Simulation summary

| formula | system | functional | remark | pre-modification mean ICOHP of the back bonds to Si that survive, at surface Ni that becomes bonded to 1 added S [eV] | mean ICOHP of the intact Ni–Si back bonds after modification, for surface Ni bonded to 1 added S [eV] |
|---|---|---|---|---|---|
| initially bare NiSi(010) surface (Pnma, shortest axis b) at an adsorbed S coverage of 0.9 nm⁻² | 1.13 nm² surface cell | r2SCAN+rVV10 | a rebuilt layer, which a real surface needn't reach; from a provisional projection; the starting surface has a lower form | -1.97 | -2.08 |